formula	symmetry	functional	K0 [GPa]
Os₂Al₃Ga	C2	PET-OMat-S (machine-learned potential)	182